Calculated properties

We ran rev-vdW-DF2 on dissociation of adsorbed W(N(CH3)2) into W* and N(CH3)2* on W(110) and found that its W-N distance in the transition state (breaking bond) is 3.08 Å, its magnitude of the transition state's imaginary frequency (rigid slab) is 107 cm-1, its net Bader charge on the adsorbate in the transition state is -0.56 e and its zero-point correction to the forward barrier is -0.03 eV.
We ran r2SCAN on a substitutional Mn impurity at the Zr site (Mn_Zr) in monoclinic zirconia (lowest formation energy configuration for each q) (remark: the supercell may bias an open shell's anisotropy; not checked against measurements) and found that its lowest principal value of the elastic dipole (positive if it expands the crystal) (charge -2, Fermi level at the valence band top) is 1.0 eV, its middle principal value of the elastic dipole (positive if it expands the crystal) (charge -2, Fermi level at the valence band top) is 1.1 eV and its highest principal value of the elastic dipole (positive if it expands the crystal) (charge -2, Fermi level at the valence band top) is 9.4 eV.
When the reaction tmm* + O* → CH2C(CH)CH2* + OH* on Ru(0001) (tmm: trimethylenemethane) is calculated with RPBE//rev-vdW-DF2 (remark: not checked against measurements), the reaction energy (each species adsorbed separately) is 0.99 eV.
We ran transition-state theory on r2SCAN+rVV10 (no better than guessing on published processes) on the initial uptake of Si2Cl6 after the inhibitor (dimethylamino)trimethylsilane (100 Pa; a layer with a one-molecule gap in each cell wherever it stays, which leaves SiOCH with none) on Si(100)-(2×1), with one H on each dimer atom versus methylated amorphous SiO2 (a model of SiOCH), with 2.8 Si-CH3 and 1.4 OH per nm² (p_precursor = 10 Pa) (remark: this method missed its lab check on sticking probabilities; first steps on ideal surfaces, not a film's selectivity; one patch of a glass that a learned potential made; the limits are for a further step that takes 1 s or no time; the slab may have a lower form; this approach missed its lab check on selectivity) and found that its lower limit of log10 of the uptake rate on H-terminated Si over that on SiOCH (250 °C) is -9.5, its lower limit of log10 of the uptake rate on H-terminated Si over that on SiOCH (400 °C) is -7.1, its lower limit of log10 of the uptake rate on H-terminated Si over that on SiOCH (550 °C) is -5.6, its upper limit of log10 of the uptake rate on H-terminated Si over that on SiOCH (250 °C) is -6.4, its upper limit of log10 of the uptake rate on H-terminated Si over that on SiOCH (400 °C) is -4.7 and its upper limit of log10 of the uptake rate on H-terminated Si over that on SiOCH (550 °C) is -3.6.